1. NiGe4 (space group P4/nbm), (101) surface, 5.7 Å film: DFT-HSE06 mean density of states in a window of roughly ±0.2 eV centred on E_F 0.285 states/eV per atom
2. PdBiSe (space group P3m1), neutral Se-on-Pd antisite, 27-atom cell, from the pure elements: r2SCAN+SOC (remark: doubtful: it includes the strain energy of another functional's geometry) energy of formation 0.80 eV
3. GaPt6Y (space group P4/mmm, #123), Zn atom occupying a Ga lattice site, 1 of 4 replaced: PET-OMAD-S (machine-learned potential) substitutional energy 0.53 eV
4. Mo2Nb2S5Se3 (space group P1, #1), Te atom occupying a Se lattice site (site 1 of 3), 1 of 6 replaced: rMS-RPBEl (remark: doubtful: it includes the strain energy of another functional's geometry) substitutional energy 0.44 eV
5. InAuNi4 (space group F-43m, #216), Sn atom occupying an Au lattice site, 1 of 4 replaced: r2SCAN-L (remark: not the ground state; doubtful) mean density of states in a window of roughly ±0.4 eV centred on E_F 1.102 states/eV per atom
6. ScZr2Zn5 (space group I4/mmm), (100) surface, 8.9 Å film: DFT-HSE06 calculated band gap 0.00 eV
7. Rh2NbCa (space group P4/mmm, #123), (1 1 0)-oriented surface, thickness t = 8.9 Å: MACE-MPA-0 (machine-learned potential) E_surf 1.12 J/m^2
8. Zn3HgCd2Te6 (space group P31m, #157): DFT (LDA) calculated band gap 0.60 eV
9. AgH3NBr (space group P2_1/m, #11), (0 1 0)-oriented surface, thickness t = 11.8 Å: DFT-r2SCAN calculated smallest direct gap 2.788 eV
10. Cd5MgS2Te4 (space group Cm, #8), neutral Te vacancy (site 3 of 4), 24 atoms per supercell, pure elements as reference: DFT-PBEsol energy of formation 2.38 eV
11. Ag5MgCa4 (space group P4/mmm, #123), In atom occupying a Mg lattice site, 1 of 4 replaced: DFT (LDA) (remark: doubtful: it includes the strain energy of another functional's geometry) substitutional energy 0.09 eV
12. Cu2AgCo9 (space group C2/m, #12): DFT-PBEsol mean density of states in a window of roughly ±0.4 eV centred on E_F 1.198 states/eV per atom, spin polarization ratio near the Fermi energy -74.36 %, maximum spin magnetic moment on a single atom 1.763 μ_B